Cl-covered Si(110), reaction SiH4(g) + Cl* → H* + SiH3Cl(g) (exchange with a surface group; the two bonds swap partners) at a surface Si atom, 1.25 nm² cell
functional: r2SCAN+rVV10
remark: includes the strain of a crowded layer
zero-point correction to the activation barrier (from the adsorbed state): 0.02 eV
zero-point correction to the transition-state energy (relative to the separated reactants): 0.05 eV
zero-point correction to the adsorption energy before reaction: 0.03 eV
zero-point correction to the reaction energy (from the separated reactants to the separated products): 0.03 eV

α-cristobalite SiO2(101) with 4.9 single Si-OH groups per nm², reaction O-H* + Ta(NMe2)5 → O-Ta(NMe2)4* + HNMe2 (first ligand exchange), 1.63 nm² surface cell
functional: r2SCAN+rVV10
remark: the saddle may be that of another motion
zero-point correction to the activation barrier (from an intermediate): 0.00 eV
zero-point correction to the transition-state energy (relative to the separated reactants): -0.06 eV